formula  space group  case  functional  remark  result
bare (111)-oriented gold surface  -  ordered monolayer of the sulfonic acid C10H5F17O3S (R-SO3H → RSO3* + ½ H2, R = 1H,1H,2H,2H-perfluorodecyl), 2.29 molecules/nm², 1 per cell  optB88-vdW on rev-vdW-DF2 geometries  this kind of calculation missed its lab check; such changes were mostly too negative; noisy by about 0.05 eV; without the herringbone reconstruction  WF shift vs. uncoated substrate -0.39 eV
amorphous In-Ga-Zn-O (In:Ga:Zn = 2:1:3)  -  O atom (bonded to 4 Zn; 3.37 Å from the defect) at an O vacancy holding two H (charge 0; as two H on metals; the missing O was bonded to 3 In and 1 Zn; nearest metals In at 2.0 Å, In at 2.1 Å, Zn at 2.5 Å, In at 2.6 Å and Zn at 3.2 Å)  LAK on r²SCAN geometries  such values missed their lab check; a learned potential made the glass; the sign means little, as η is near 1  ¹⁷O quadrupole coupling C_Q (eQV_zz/h) 1.79 MHz
WSe2  P63/mmc, hexagonal  2H polytype, [10-10] uniaxial tension, all other stress components zero  r²SCAN+rVV10  -  transverse strain perpendicular to the loading direction and to [-12-10] at 1% tensile strain -0.1 %; transverse strain perpendicular to the loading direction and to [-12-10] at 2.5% tensile strain -0.4 %; transverse strain perpendicular to the loading direction and to [-12-10] at 5% tensile strain -0.9 %; transverse strain perpendicular to the loading direction and to [-12-10] at 7.5% tensile strain -1.5 %; transverse strain perpendicular to the loading direction and to [-12-10] at 10% tensile strain -2.0 %; transverse strain perpendicular to the loading direction and to [-12-10] at 12.5% tensile strain -2.5 %
clean (100)-oriented iridium surface  -  recoil ejection of Ir from the surface, outward kick perpendicular to the surface on the top-layer Ir that is the highest atom, 8 Ir-Ir surface bonds, 1.18 nm² supercell at 0 K  r²SCAN  -  mean d_Ir-Ir to the surface prior to the kick 2.68 Å; QTAIM charge of the kicked Ir atom prior to the kick -0.06 e; average net atomic charge (Bader) per Ir atom bonded to it before the recoil is applied 0.01 e
AlEt3 adsorbed on GaN(0001), with OH on three in four of the top Ga atoms and H2O on the rest  -  coverage 0.95 per nm², reacted: split into AlC4H11O (with OH from the surface, on O) and C2H5 (on Ga), 1 Al-C bond opened  HSE06-D3//r²SCAN+rVV10  not checked against measurements; the slab has an unscreened polarization field; counts from the monomer, though the vapour can be largely dimers; the surface is metastable, as it has a lower form; other products may be lower  energy change on reactive adsorption of the gas-phase molecule (negative if exothermic) -1.94 eV
hydroxylated monoclinic HfO2(-111) surface bearing 2.3 terminal OH, 2.3 bridging OH and 2.3 H2O per nm²  -  reaction O-H* + WF6 → O-WF5* + HF (first ligand exchange), cell area 1.31 nm²  transition-state theory on HSE06-D3(BJ)//r²SCAN+rVV10  r2SCAN+rVV10 missed its lab check on barriers; a higher saddle may lie on the way; the products lie above the transition state  log10 of the rate constant (s⁻¹) for reaction from the adsorbed state at 100 °C -1.0; log10 of the rate constant (s⁻¹) for reaction from the adsorbed state at 200 °C 2.0; log10 of the rate constant (s⁻¹) for reaction from the adsorbed state at 300 °C 4.0; log10 of the rate constant (s⁻¹) for reaction from the adsorbed state at 400 °C 5.3
β-Si3N4 (0001) facet functionalized with NH2 at 6.0/nm² and NH at 6.0/nm²  -  C atom (in a molecule with no bond to the surface; bonded to H and 2 C; one of 5 alike) of intact adsorbed SiPh(OMe)3, surface concentration Γ = 0.67 nm⁻²  PBEsol ΔSCF on r²SCAN+rVV10 geometries  not checked against measurements; less sure, as electrons probably drifted into a level that the hole pulls down  core-level C 1s binding-energy shift (relative to C bonded to H and 2 C in gaseous SiPh(OMe)3, a mean over 5 such atoms) -0.78 eV
gas-phase oxidative addition CuCp + CH3OH → CuH(CH3O)Cp  -  -  ωB97X-D3(BJ)  a species has a lower, rearranged form  O–H distance in the product (broken bond) 2.45 Å; BO_Mayer(O–H) of the broken bond in the product 0.05; length of the newly formed Cu–O bond in the product 1.78 Å; Cu–O Mayer bond order in the product (new bond) 0.87; length of the newly formed Cu–H bond in the product 1.44 Å; Cu–H Mayer bond order in the product (new bond) 0.79
(0001) face of hexagonal-phase La2O3 after hydroxylation, with OH at an areal density of 10.0 nm⁻²  -  O atom (bonded to C, and to 2 La of the surface) of intact adsorbed acetic acid, surface concentration Γ = 0.83 nm⁻²  r²SCAN on r²SCAN+rVV10 geometries  one of several forms of this termination; the surface is metastable, as it has a lower form; at best metastable, as a reacted form is lower; a bond of the surface opens; a little less sure, as it converged slowly  q_Bader(O) with the core hole (hole charge included) -0.76 e; number of electrons gained by the adsorbate on core-hole formation from Bader analysis, which overestimates the charge transfer 0.27
Bi2Se3  R-3m, rhombohedral  cleavage along the (0001) plane, Bi2Te3-type structure  r²SCAN+rVV10  this method missed its lab check; leaves out plastic flow and lattice trapping  Griffith fracture toughness K_Ic (min. over crack front orientations) 0.104 MPa m^0.5; ideally brittle (Griffith) mode I toughness, maximised over crack front orientation 0.106 MPa m^0.5
HfSiO4  I41/amd, tetragonal  Ti_Hf–B_Si center, charge 0, spin 1/2, about Cs symmetry, nucleus: O with 1 Si at 1.64 Å, 1 Ti at 2.02 Å and 1 Hf at 2.31 Å, 2.84 Å from the atom with the most spin, mean of 2 alike  r²SCAN on HSE06 geometries  a lower, rearranged state exists  ¹⁷O nuclear quadrupole coupling e²Qq/h -3.17 MHz; site spin magnetisation (Voronoi-cell integration) 0.021 electrons
AlNi  Pm-3m, cubic  randomly distributed P_Al substitutional defects, concentration 24% on the aluminum sublattice, 11.8 per 100 sites overall  PBEsol  many defects may have changed form on relaxing; not fully relaxed  typical nearest-neighbour P–P separation 3.34 Å; typical shortest P–Al distance for each P atom 2.67 Å; typical shortest P–Ni distance for each P atom 2.23 Å; typical nearest-neighbour Al–Al separation 2.75 Å; typical shortest Al–Ni distance for each Al atom 2.42 Å; typical nearest-neighbour Ni–Ni separation 2.63 Å
Mo(PF3)6 adsorbed on Mo(110) precovered with 3.4 I per nm²  -  1.75 nm² cell  optB88-vdW//rev-vdW-DF2  the same calculation in rev-vdW-DF2 missed its lab check on clean surfaces; a ligand is bound by another atom than usual; it binds differently on the clean surface  coverage-induced change in adsorption energy from the clean surface (positive if weaker) -0.42 eV
aluminum-doped Hf0.75Zr0.25O2 in the polar Pca2_1 phase, Al on 6.25% of cation sites with compensating V_O on 1.56% of O sites  -  zero stress, one Hf23Zr7Al2O63 SQS supercell, best unconstrained minimum-energy path found for switching 32 f.u.  r²SCAN+rVV10  not checked against measurements  energy barrier for polarization reversal 31.0 meV per formula unit
ZnTe  F-43m  Cl on Te's site, in its lowest form at each charge  DD-r²SCAN  not checked against measurements  defect relaxation volume in charge state +1 at EF = E_VBM 2.0 Å^3; defect relaxation volume in charge state +1 at EF = E_CBM 18.8 Å^3; biaxial strain coefficient of the formation energy ((001) plane, tensile strain positive) in charge state +1, Fermi energy at the valence-band maximum -6 meV/%; minimum ∂E_form/∂ε over orientations, uniaxial tension along [110] with lateral relaxation, charge state +1, Fermi level at Ev -12 meV/%; maximum strain derivative of the defect formation energy over orientations, uniaxial tension along [110], charge state +1, Fermi level at the VBM 6 meV/%
gaseous Ni(CO)2(PH3)  -  name: dicarbonyl(phosphine)nickel  G0W0@ωB97X-D3(BJ)//ωB97X-D3(BJ)  not checked against measurements  binding energy of occupied level 1, counted from the highest, with levels of like energy grouped 7.7 eV; binding energy of occupied level 2, counted from the highest, with levels of like energy grouped 7.7 eV; binding energy of occupied level 3, counted from the highest, with levels of like energy grouped 7.8 eV; binding energy of occupied level 4, counted from the highest, with levels of like energy grouped 7.9 eV; binding energy of occupied level 5, counted from the highest, with levels of like energy grouped 8.1 eV; binding energy of occupied level 6, counted from the highest, with levels of like energy grouped 11.9 eV
ordered Mg0.75Cd0.25Te  P-43m, cubic  Ag_Mg, ordered alloy  DD-RSH-CAM  this method missed its lab check  most positive stable charge state 1 e; lowest stable defect charge state -1 e
amorphous phase of La2Si2O7  -  reaction La-O + CH3OH → La-OCH3 + H-O of one molecule with one La-O bond, at one 2.16 Å bond picked for a low transition state and for a low product, with the attacked La bonded to 6 O, and the leaving O to 3 La at angles of 127° and 138° to the bond, in the product  r²SCAN+rVV10  a learned potential made the glass; other bonds change too; the attacked bond doesn't fully break  net atomic charge on the attacked La (Bader) 2.22 e; net atomic charge of the leaving O from Bader analysis -1.34 e; atoms-in-molecules (AIM) net charge of the molecule's oxygen -1.24 e; QTAIM charge of the transferred H atom 0.62 e
MgO  Fm-3m, cubic  Mg PKA, 74 eV PKA bonded to 6 O, 184-atom supercell, 0 K, recoil along [-1 -0.88 -0.23], 42° from the direction to a bonded neighbor, impact parameter 0.6 Å relative to the Mg atom 2.9 Å ahead, single trajectory  r²SCAN  not checked against measurements  maximum potential energy along the trajectory relative to the perfect crystal 47.94 eV
non-crystalline Ga-Zn oxide of metal composition Ga:Zn = 1:2  -  O atom (neighbours Ga at 1.86 Å (which has 4 O), Zn at 2.01 Å (4 O), Zn at 2.01 Å (4 O), Zn at 2.18 Å (4 O); 2.73 Å from the defect) at an O vacancy (charge +2; the missing O was bonded to 4 Zn; nearest metals Zn at 2.1 Å, Zn at 2.4 Å, Zn at 2.5 Å, Zn at 2.9 Å and Ga at 3.0 Å)  r²SCAN with half a core hole  such values missed their lab check; a learned potential made the glass; includes a lasting rearrangement of the glass  O K-edge XAS onset shift vs. the same atom in the defect-free structure -0.69 eV; change in oxygen K-edge X-ray absorption centroid energy from that of the same atom without the defect -0.15 eV
R-3c α-Ga2O3 with 1.56% Ti_Ga (Ti concentration 6.5×10²⁰ cm⁻³)  -  periodic array of neutral dopants, at the undoped r2SCAN lattice, a competing form, site symmetry 3  r²SCAN  not checked against measurements  ΔE with respect to the energetically preferred structure of site symmetry 1 0.19 eV; mean NN distance dNN of Ti 2.034 Å; shortest distance from Ti to an atom in its first coordination shell 1.978 Å; longest bond length around Ti 2.089 Å; Ti off-center displacement 0.02 Å; magnetic moment per impurity atom 0.93 μ_B
single gas-phase pair of neutral Os and Hg atoms  -  lowest-energy state found, classical scattering from the repulsive branch, as a function of c.m. collision energy  scalar-relativistic r²SCAN  not checked against measurements  MTCS at 100 eV 5.81 Å²; MTCS at 300 eV 3.83 Å²; MTCS at 1000 eV 2.29 Å²; MTCS at 3000 eV 1.34 Å²
amorphous In-Ga-Zn-O (In:Ga:Zn = 1:3:6)  -  O atom (bonded to 1 Ga and 2 Zn; to 1 In, 1 Ga and 1 Zn without the defect; 2.59 Å from the defect) at an O vacancy (charge +2; the missing O was bonded to 1 In and 3 Zn; nearest metals Zn at 2.0 Å, Zn at 2.0 Å, In at 2.4 Å, Zn at 2.5 Å and Zn at 2.9 Å)  HSE06 on r²SCAN geometries  such values missed their lab check; a learned potential made the glass  ¹⁷O quadrupole coupling C_Q (eQV_zz/h) 4.05 MHz
the reaction O3* → O2* + O* on Ru(0001) precovered with 2.0 CH2CHCHCH2 per nm²  -  1.02 nm² cell  rev-vdW-DF2  this method missed its lab check on clean surfaces' barriers; an adsorbed state may be short-lived; no saddle, as the path falls straight to the products; a reactant or product has no intact minimum; further bonds break past the saddle  E_max(proposed path) − E(separately adsorbed products) 2.91 eV
amorphous In-Ga-Zn-O (In:Ga:Zn = 3:1:2)  -  O atom (bonded to 2 In and 2 Zn; 2.98 Å from the defect) at an O vacancy holding one H (charge -1; as H on metal; the missing O was bonded to 1 In and 3 Zn; nearest metals Zn at 1.7 Å, Zn at 1.9 Å, In at 2.0 Å, Zn at 2.1 Å and Zn at 3.3 Å)  HSE06 on r²SCAN geometries  such values missed their lab check; a learned potential made the glass; it may ionize in a larger cell; metals trap two of the electrons, and in HSE06 such forms are almost never as stable as charge +1  ¹⁷O quadrupole coupling C_Q (eQV_zz/h) 3.33 MHz
Ni(CH2CHCH2)2 adsorbed on Ni-terminated δ-Ni2Si(100) (axes b < a < c) precovered with 6.7 CH3 per nm²  -  1.05 nm² cell  rev-vdW-DF2  -  net charge of the adsorbed species by Bader analysis 0.00 e; adsorbate-induced work function change -0.18 eV; highest harmonic wavenumber of the adsorbate 3110 cm^-1
reaction RuCl* → Ru* + Cl* on Ru/Si-terminated CsCl-type RuSi(110) precovered with 14.4 Si per nm²  -  supercell area of 0.97 nm²  harmonic transition-state theory on optB88-vdW//rev-vdW-DF2  the same calculation in rev-vdW-DF2 missed its lab check on clean surfaces' barriers; the surface itself rearranges  common logarithm of the rate constant of the back reaction in s⁻¹ per site, at 300 °C and unit coverages 9.3
clean (110) face of SnO2 in the rutile structure  -  C atom (in C5HF6O2; bonded to 3 F and C; one of 2 alike) of reacted hexafluoroacetylacetone (enol) (split into C5HF6O2 (on Sn) and H (on O)), surface concentration Γ = 0.78 nm⁻²  PBEsol ΔSCF on r²SCAN+rVV10 geometries  its lab check passed, but had no case like this; other products may be lower  C 1s binding energy (referenced to the vacuum level of the adsorbate-free surface, calibrated to one measured line) 297.64 eV
bond-breaking step Rh(CH2CHCH2)3* → Rh(CH2CHCH2)2(CH2CHCH)* + hydrogen adatom on rhodium (111) with a preadsorbed CH2CHCH2 density of 1.9 nm⁻²  -  supercell area of 1.57 nm²  rev-vdW-DF2  this method missed its lab check on clean surfaces' barriers; the barrier may be far too high, as the path may not begin at the reactant's lowest pose; the clean surface was searched harder than the layer  transition-state destabilization relative to the clean surface, both energies referenced to the gas (positive = less stable) 0.17 eV
adsorbate-free GaN(10-10)  -  reaction NH3(g) → NH2* + H* (dissociative adsorption; NH2 goes to the B atom and H to the N atom) at two bonded surface atoms (bare B and bare N), 1.32 nm² supercell  ωB97M-V//r²SCAN+rVV10  not checked against measurements; the adsorbed state is at another site  adsorption energy prior to reaction, negative for binding -1.71 eV
unpassivated Si(111) surface in the 2×2 adatom–rest-atom structure  -  C atom (in C3H9Si; bonded to 3 H and Si; one of 3 alike) of reacted SiMe3Cl (split into C3H9Si (on Si) and Cl (on Si)), surface concentration Γ = 0.65 nm⁻²  r²SCAN+rVV10  the real surface's full reconstruction is left out; other products may be lower  d(C–H) 1.09 Å; d(C–Si) 1.87 Å; height h above the top non-H atom of the adsorbate-free slab 2.0 Å
clean (100)-oriented TiN surface  -  C atom (in CO; bonded to O, and to Ti of the surface) of the adsorbed product of the step CCTBA → CO* + C11H10Co2O5* (CCTBA dissociates at its Co-C bond), surface concentration Γ = 0.86 nm⁻²  RPBE ΔSCF on r²SCAN+rVV10 geometries  its lab check passed, but had no case like this; the product may have lower forms  C 1s core-level binding energy relative to EF (calibrated against one experimental peak) 285.71 eV